Computed values

* MgSn (space group R-3m): r²SCAN lowest zone-center optical phonon frequency (negative if imaginary) 135.6 cm^-1